First-principles data

AgBi3O4Cl2 [#38]; DFT-r2SCAN; 2p-projected electron count per O site in the occupied bands: 5.0; occupied O 2p band center relative to the valence band maximum: -2.86 eV; 3p-projected electron count per Cl site in the occupied bands: 5.6; occupied Cl 3p band center relative to the valence band maximum: -2.23 eV
Y3Ir2In3 [#189]; DFT-r2SCAN; 5p-projected electron count per In site in the occupied bands: 2.1; mean energy of the filled indium 5p states measured from the Fermi level: -2.49 eV
NiPdZn2 [P4/mmm]; DFT-r2SCAN; 3d-projected electron count per Ni site in the occupied bands: 9.1; mean energy of the filled nickel 3d states measured from the Fermi level: -1.51 eV; 4d-projected electron count per Pd site in the occupied bands: 9.6; mean energy of the filled palladium 4d states measured from the Fermi level: -3.61 eV; 3d-projected electron count per Zn site in the occupied bands: 10; mean energy of the filled zinc 3d states measured from the Fermi level: -7.46 eV
YSc2In9 [#123]; DFT-r2SCAN; 4d-projected electron count per Y site in the occupied bands: 2.4; mean energy of the filled yttrium 4d states measured from the Fermi level: -2.27 eV; 3d-projected electron count per Sc site in the occupied bands: 2.0; mean energy of the filled scandium 3d states measured from the Fermi level: -1.73 eV; 5s-projected electron count per In site in the occupied bands: 1.1; mean energy of the filled indium 5s states measured from the Fermi level: -5.63 eV
Ba2MgIn4Sn3 [P-4m2]; DFT-r2SCAN; 5s-projected electron count per Sn site in the occupied bands: 1.4; mean energy of the filled tin 5s states measured from the Fermi level: -7.67 eV; 5p-projected electron count per Sn site in the occupied bands: 3.0; mean energy of the filled tin 5p states measured from the Fermi level: -3.10 eV
Ba2PdAl4Si3 [#115]; DFT-r2SCAN; 5p-projected electron count per Ba site in the occupied bands: 5.9; mean energy of the filled barium 5p states measured from the Fermi level: -13.67 eV; 4d-projected electron count per Pd site in the occupied bands: 9.4; mean energy of the filled palladium 4d states measured from the Fermi level: -3.40 eV; 3p-projected electron count per Al site in the occupied bands: 2.2; mean energy of the filled aluminum 3p states measured from the Fermi level: -3.98 eV
Gd2(BO3)F3 [#14]; DFT-r2SCAN; 2p-projected electron count per O site in the occupied bands: 4.9; occupied O 2p band center relative to the valence band maximum: -2.52 eV; 2p-projected electron count per F site in the occupied bands: 5.6; occupied F 2p band center relative to the valence band maximum: -3.30 eV
V2Pd8Sn [#12]; DFT-r2SCAN; 5p-projected electron count per Sn site in the occupied bands: 2.6; mean energy of the filled tin 5p states measured from the Fermi level: -4.08 eV
La2Pt9Ga [Cmmm]; DFT-r2SCAN; 4s-projected electron count per Ga site in the occupied bands: 1.2; mean energy of the filled gallium 4s states measured from the Fermi level: -7.44 eV; 4p-projected electron count per Ga site in the occupied bands: 2.2; mean energy of the filled gallium 4p states measured from the Fermi level: -4.16 eV
Ag4Au8In [#25]; DFT-r2SCAN; 5p-projected electron count per In site in the occupied bands: 2.3; mean energy of the filled indium 5p states measured from the Fermi level: -3.39 eV
La2YCoBi [#123]; r2SCAN+rVV10; 3d-projected electron count per Co site in the occupied bands: 7.9; mean energy of the filled cobalt 3d states measured from the Fermi level: -2.38 eV; 6s-projected electron count per Bi site in the occupied bands: 1.7; mean energy of the filled bismuth 6s states measured from the Fermi level: -11.05 eV; 6p-projected electron count per Bi site in the occupied bands: 3.8; mean energy of the filled bismuth 6p states measured from the Fermi level: -2.66 eV
MnMo6Te6 [#12]; r2SCAN+rVV10; 5p-projected electron count per Te site in the occupied bands: 4.4; mean energy of the filled tellurium 5p states measured from the Fermi level: -3.38 eV
ZnCrF5 [#14]; r2SCAN+U; 3d-projected electron count per Zn site in the occupied bands: 9.9; occupied Zn 3d band center relative to the valence band maximum: -4.15 eV; 3d-projected electron count per Cr site in the occupied bands: 3.8; occupied Cr 3d band center relative to the valence band maximum: -2.12 eV; 2p-projected electron count per F site in the occupied bands: 5.7; occupied F 2p band center relative to the valence band maximum: -3.80 eV
MgCd2I6 [#12]; r2SCAN+rVV10; 4d-projected electron count per Cd site in the occupied bands: 10; occupied Cd 4d band center relative to the valence band maximum: -7.75 eV; 5p-projected electron count per I site in the occupied bands: 5.6; occupied I 5p band center relative to the valence band maximum: -1.54 eV
RbAg5S3 [#190]; DFT-r2SCAN; 4p-projected electron count per Rb site in the occupied bands: 6.0; occupied Rb 4p band center relative to the valence band maximum: -10.76 eV; 4d-projected electron count per Ag site in the occupied bands: 9.8; occupied Ag 4d band center relative to the valence band maximum: -3.78 eV; 3p-projected electron count per S site in the occupied bands: 5.0; occupied S 3p band center relative to the valence band maximum: -2.79 eV
K2RhTe3O12 [R-3m]; DFT-r2SCAN; 5p-projected electron count per Te site in the occupied bands: 1.2; occupied Te 5p band center relative to the valence band maximum: -6.90 eV; 2p-projected electron count per O site in the occupied bands: 4.9; occupied O 2p band center relative to the valence band maximum: -3.66 eV
Hf2CoIr2CuGa2 [P-4m2]; DFT-r2SCAN; 3d-projected electron count per Cu site in the occupied bands: 9.7; mean energy of the filled copper 3d states measured from the Fermi level: -3.56 eV; 4s-projected electron count per Ga site in the occupied bands: 1.1; mean energy of the filled gallium 4s states measured from the Fermi level: -7.65 eV; 4p-projected electron count per Ga site in the occupied bands: 2.5; mean energy of the filled gallium 4p states measured from the Fermi level: -3.86 eV
ZrMo6S8 [#148]; DFT-r2SCAN; 4d-projected electron count per Zr site in the occupied bands: 2.6; 4d-projected electron count per Mo site in the occupied bands: 5.2; occupied Mo 4d band center relative to the valence band maximum: -2.84 eV; 3p-projected electron count per S site in the occupied bands: 4.5; occupied S 3p band center relative to the valence band maximum: -4.29 eV
ordered Ba0.5Sr0.5InSn [#194]; DFT-r2SCAN; 5p-projected electron count per Ba site in the occupied bands: 5.9; mean energy of the filled barium 5p states measured from the Fermi level: -13.96 eV; 5s-projected electron count per In site in the occupied bands: 1.3; mean energy of the filled indium 5s states measured from the Fermi level: -5.78 eV; 5p-projected electron count per In site in the occupied bands: 2.3; mean energy of the filled indium 5p states measured from the Fermi level: -2.77 eV
Cs2YGaBr6 [#14]; r2SCAN+rVV10; 5p-projected electron count per Cs site in the occupied bands: 6.0; occupied Cs 5p band center relative to the valence band maximum: -7.55 eV; 4d-projected electron count per Y site in the occupied bands: 1.7; 4s-projected electron count per Ga site in the occupied bands: 1.9; occupied Ga 4s band center relative to the valence band maximum: -2.83 eV; 4p-projected electron count per Ga site in the occupied bands: 1.0
wurtzite aluminium antimonide [#186]; r2SCAN+rVV10; 3p-projected electron count per Al site in the occupied bands: 1.9; 5s-projected electron count per Sb site in the occupied bands: 1.4; occupied Sb 5s band center relative to the valence band maximum: -9.56 eV; 5p-projected electron count per Sb site in the occupied bands: 3.6; occupied Sb 5p band center relative to the valence band maximum: -2.67 eV
Ta4CoAl [P4/mcc]; DFT-r2SCAN; 5d-projected electron count per Ta site in the occupied bands: 4.0; mean energy of the filled tantalum 5d states measured from the Fermi level: -2.04 eV; 3d-projected electron count per Co site in the occupied bands: 7.8; mean energy of the filled cobalt 3d states measured from the Fermi level: -2.31 eV; 3p-projected electron count per Al site in the occupied bands: 2.5; mean energy of the filled aluminum 3p states measured from the Fermi level: -3.00 eV
Ba2Pt6GaP [R-3m]; DFT-r2SCAN; 4p-projected electron count per Ga site in the occupied bands: 2.5; mean energy of the filled gallium 4p states measured from the Fermi level: -3.36 eV; 3p-projected electron count per P site in the occupied bands: 3.7; mean energy of the filled phosphorus 3p states measured from the Fermi level: -5.21 eV
K3Yb(PO4)2 [#12]; DFT-r2SCAN; 3p-projected electron count per P site in the occupied bands: 1.1; occupied P 3p band center relative to the valence band maximum: -4.94 eV; 2p-projected electron count per O site in the occupied bands: 5.1; occupied O 2p band center relative to the valence band maximum: -2.63 eV